Simulation summary

According to transition-state theory on r2SCAN+rVV10, the reaction Ru(tmm)(CO)3 → Ru(tmm)(CO)2* + CO (Ru(tmm)(CO)3 = tricarbonyl(trimethylenemethane)ruthenium) on β-Si₃N₄(0001) with Cl and NH coverages of 6.0 and 6.0 nm⁻² (1.50 nm² supercell, gas pressure 10 Pa) (remark: this method missed its lab check on sticking probabilities) has an Arrhenius E_a of the reaction from the adsorbed state at 250 °C of 1.85 eV, a log10 A (s⁻¹), reaction from the adsorbed state, 250 °C of 13.7, a log10 of the surface reaction rate constant relative to the adsorbed state, k in s⁻¹, T = 250 °C of -4.0, a log10(k_rev/s⁻¹) at 250 °C of 9.7 and a log10 of the reaction probability at 250 °C of -18.3.
At the ωB97M-V//r2SCAN+rVV10 level, the reaction O-[C3H9Si]* + HfCl4 → O-HfCl3* + [C3H9Si]Cl at a full inhibitor layer of (dimethylamino)trimethylsilane (bound by SiMe3(NMe2) + H* → SiC3H9* + C2H7N; 3.1 per nm²) on hydroxylated monoclinic HfO₂(1̄11) surface with 2.3 terminal and 2.3 bridging OH groups per nm² (1.31 nm² surface unit cell) (remark: not checked against measurements) shows a reaction energy from the separated reactants to the separated products of -0.57 eV.
At the transition-state theory on rev-vdW-DF2//r2SCAN+rVV10 level, the reaction AlHMe2 → AlC2H6* + H* (AlHMe2 = hydridodimethylaluminium) at a full inhibitor layer of (dimethylamino)trimethylsilane (bound by SiMe3(NMe2) + H* → SiC3H9* + C2H7N; 2.8 per nm²) on amorphous SiO₂ with 4.1 OH/nm² (1.45 nm² supercell, gas pressure 10 Pa) (remark: not checked against measurements; one patch of a glass that a learned potential made; the slab has a lower form; with estimated vibrations) shows an Arrhenius E_a of the reaction from the adsorbed state at 250 °C of 0.79 eV, a log10 of the surface reaction rate constant relative to the adsorbed state, k in s⁻¹, T = 250 °C of 5.3, a log10(k_rev/s⁻¹) at 250 °C of -8.4 and a log10 of the reaction probability at 250 °C of -9.6.
According to transition-state theory on r2SCAN+rVV10, the reaction Ru(tmm)(CO)3 → Ru(tmm)(CO)2* + CO* (Ru(tmm)(CO)3 = tricarbonyl(trimethylenemethane)ruthenium) at a full inhibitor layer of 1-hexene (bound by BuCHCH2 → C6H11* + ½ H2; 4.4 per nm²) on clean Ru(0001) (1.57 nm² supercell, gas pressure 10 Pa) (remark: not checked against measurements; an unconfirmed saddle; the inhibitors move aside, over an unknown barrier; the product can fall back, so it assumes a further step that takes 1 s; the top may be a constrained point on the way into the layer; with estimated vibrations) has a log10 of the site-normalised net rate (s⁻¹) at 150 °C, parallel reactions not considered of -10.9, a log10 of the site-normalised net rate (s⁻¹) at 250 °C, parallel reactions not considered of -11.6 and a log10 of the site-normalised net rate (s⁻¹) at 350 °C, parallel reactions not considered of -12.0.
At the transition-state theory on rev-vdW-DF2//r2SCAN+rVV10 level, acetylacetone (enol) adsorbed on bare TaN(100), cubic phase, distorted (1.54 nm² surface unit cell) (remark: not checked against measurements; a structure isn't fully relaxed; its electronic state is in doubt; the ideal slab's distortion is peculiar to this cell) shows an Arrhenius E_a for molecular desorption at 250 °C of 2.95 eV, a 150 °C rate constant for desorption as the intact molecule, as log10(k/s⁻¹) of -15.0, a 250 °C rate constant for desorption as the intact molecule, as log10(k/s⁻¹) of -8.3, a 350 °C rate constant for desorption as the intact molecule, as log10(k/s⁻¹) of -3.7 and a 450 °C rate constant for desorption as the intact molecule, as log10(k/s⁻¹) of -0.4.
According to r2SCAN+rVV10, the reaction HfCl4 → HfCl3* + Cl* at a full inhibitor layer of (dimethylamino)trimethylsilane (bound by SiMe3(NMe2) + H* → SiC3H9* + C2H7N; 2.8 per nm²), less one molecule per cell, on ZnO(0001) (wurtzite, hydroxylated, bridging OH 5.6/nm²) (1.44 nm² surface unit cell) (remark: the polar slab has an unscreened field) has a Bader charge of the reacting Zn atom at the transition state of 1.27 e, a Bader charge of the reacting O atom at the transition state of -1.31 e, a Bader charge of the reacting Hf atom at the transition state of 2.57 e and a Bader charge of the reacting Cl atom at the transition state of -0.68 e.
At the optB88-vdW//r2SCAN+rVV10 level, the reaction [C6H6N]* + HfCp2Me2 → Me* + [C6H6N]Hf(C5H5)2Me (HfCp2Me2 = bis(cyclopentadienyl)dimethylhafnium) at a full inhibitor layer of aniline (bound by aniline → C6H6N* + ½ H2; 5.4 per nm²) on clean Cu(111) (1.48 nm² surface unit cell) (remark: not checked against measurements; a surface atom is drawn up, over an unknown barrier) shows an energy change of reaction from isolated reactants to adsorbed products of -0.33 eV and a reaction energy from the separated reactants to the separated products of 1.34 eV.
According to transition-state theory on rev-vdW-DF2//r2SCAN+rVV10, the reaction [C4H7O]* + Ru(tmm)(CO)3 → [C4H7O]Ru(tmm)(CO)2* + CO (Ru(tmm)(CO)3 = tricarbonyl(trimethylenemethane)ruthenium) at a full inhibitor layer of butanal (bound by butanal → C4H7O* + ½ H2; 6.1 per nm²), less one molecule per cell, on clean Co(0001) (1.47 nm² supercell, gas pressure 10 Pa) (remark: not checked against measurements; a structure isn't fully relaxed; from a constrained structure, not a true saddle; the final products' energy is unknown; the reference layer relaxed to a lower form; with estimated vibrations) has a log10 of the site-normalised net rate (s⁻¹) at 150 °C, parallel reactions not considered of -47.1, a log10 of the site-normalised net rate (s⁻¹) at 250 °C, parallel reactions not considered of -38.4 and a log10 of the site-normalised net rate (s⁻¹) at 350 °C, parallel reactions not considered of -32.4.
At the r2SCAN+rVV10 level, the reaction [C2H2N3]* + Mo(CO)6 → [C2H2N3]Mo(CO)5* + CO at a full inhibitor layer of 1,2,4-triazole (bound by triazole → C2H2N3* + ½ H2; 5.6 per nm²), less one molecule per cell, on clean TiN(100) surface (1.78 nm² surface unit cell) (remark: not checked against measurements; from a constrained structure, not a true saddle) shows an energy of the transition state with respect to the separated reactants of 0.66 eV and an activation energy from the adsorbed state of 1.61 eV.
According to transition-state theory on rev-vdW-DF2//r2SCAN+rVV10, the reaction N-H* + Ru(EtCp)2 → N-Ru(EtCp)* + EtCpH (Ru(EtCp)2 = bis(ethylcyclopentadienyl)ruthenium) at a full inhibitor layer of butanethiol (bound by BuSH + NH2* → C4H9S* + NH3; 3.4 per nm²), less one molecule per cell, on Si(100)-2×1 fully covered by H–Si–Si–NH₂ dimers with the same orientation along the row (1.18 nm² supercell, gas pressure 10 Pa) (remark: not checked against measurements; crowded by its periodic images; with estimated vibrations) has a log10 of the surface reaction rate constant relative to the adsorbed state, k in s⁻¹, T = 250 °C of -20.6.
According to r2SCAN+rVV10, the reaction C6H5S* + H2 → PhSH + H* at a full inhibitor layer of benzenethiol (bound by PhSH → C6H5S* + ½ H2; 2.0 per nm²) on clean W(110) (1.48 nm² surface unit cell) (remark: this method missed its lab check on layers' densities and losses) has an energy change of reaction from isolated reactants to adsorbed products of 1.11 eV, a reaction energy from the separated reactants to the separated products of 3.94 eV and a desorption energy E_des of the gas-phase product of 2.82 eV.
According to transition-state theory on optB88-vdW//r2SCAN+rVV10, H2O adsorbed on a full inhibitor layer of ethanol (bound by EtOH + OH* → C2H5O* + H2O; 4.7 per nm²) on amorphous Ta₂O₅ with 4.7 OH/nm² (1.27 nm² surface unit cell) (remark: r2SCAN+rVV10 missed its lab check on layers' densities and losses; one patch of a glass that a learned potential made; the slab has a lower form) has an Arrhenius E_a for molecular desorption at 250 °C of 0.56 eV, a 150 °C rate constant for desorption as the intact molecule, as log10(k/s⁻¹) of 9.7, a 250 °C rate constant for desorption as the intact molecule, as log10(k/s⁻¹) of 11.0, a 350 °C rate constant for desorption as the intact molecule, as log10(k/s⁻¹) of 11.9 and a 450 °C rate constant for desorption as the intact molecule, as log10(k/s⁻¹) of 12.5.
At the r2SCAN+rVV10 level, the reaction C7H5O2* + H* → PhCOOH at a full inhibitor layer of benzoic acid (bound by PhCOOH + OH* → C7H5O2* + H2O; 4.5 per nm²) on amorphous Al₂O₃ with 7.2 OH/nm² (1.11 nm² surface unit cell) (remark: one patch of a glass that a learned potential made; the saddle may be that of another motion; the slab has a lower form) shows a Bader charge of the reacting Al atom at the transition state of 2.59 e and a Bader charge of the reacting H atom at the transition state of 0.64 e.
According to r2SCAN+rVV10, the reaction Ru(EtCp)* + H2 → RuH(EtCp)* + H* (with that H on an atom that held the fragment) on AlN(0001), with NH2 on three in four of the top Al atoms and NH3 on the rest, carrying the product of N-H* + Ru(EtCp)(NC4H4) → N-Ru(EtCp)* + pyrrole (1.00 nm² surface unit cell) (remark: the polar slab has an unscreened field; the precursor's own reaction is doubtful) has a length of the new H-N bond in the product of 1.01 angstrom and a length of the new Ru-H bond in the product of 1.64 angstrom.
At the r2SCAN+rVV10 level, the reaction Hf(NMe2)4 → C8H23HfN4* + H* (by C-H scission; Hf(NMe2)4 = tetrakis(dimethylamido)hafnium) at a full inhibitor layer of butanethiol (bound by BuSH → C4H9S* + H*; 2.5 per nm²) on clean TiC(100) surface (1.21 nm² surface unit cell) (remark: an unconfirmed saddle) shows a reacting C-H distance at the transition state (shorter of two) of 1.33 angstrom, a longer of the two reacting C-H distances at the TS of 1.62 angstrom and a transition-state C–C separation at the reaction centre of 2.94 angstrom.
At the optB88-vdW//r2SCAN+rVV10 level, the reaction Ru(EtCp)2 → Ru(EtCp)* + EtCp* (Ru(EtCp)2 = bis(ethylcyclopentadienyl)ruthenium) on clean Ir(111) (1.02 nm² surface unit cell) (remark: r2SCAN+rVV10 missed its lab check on barriers; a higher saddle may lie on the way; crowded by its periodic images) shows an energy of the transition state with respect to the separated reactants of -1.94 eV.
According to r2SCAN+rVV10, the reaction MoO2Br* + H2 → MoHO2* + HBr on amorphous MoO₃ with a surface OH density of 4.1 per nm², a proxy for native molybdenum oxide, with the product of O-H* + MoO₂Br₂ → O-MoO₂Br* + HBr in place (1.46 nm² surface unit cell) (remark: not checked against measurements; one patch of a glass that a learned potential made; the precursor's own reaction is doubtful) has an activation energy from the adsorbed state of 1.28 eV, an energy of the transition state with respect to the separated reactants of 1.21 eV, an energy change of reaction from isolated reactants to adsorbed products of 1.00 eV, a reaction energy from the separated reactants to the separated products of 1.37 eV, a reaction energy from the separated reactants to the separated products, with the surface annealed of 1.18 eV and a desorption energy E_des of the gas-phase product of 0.37 eV.